With phonons alone in r²SCAN, at 300 K, we obtain for Sn₃As₂ in R3̄m an electron λ_mfp (300 K, r2SCAN) of 7.9 nm.
With phonons alone in r²SCAN, at 300 K, we obtain for WSc₂B₆ in R3̄m an electron λ_mfp (300 K, r2SCAN) of 33.3 nm.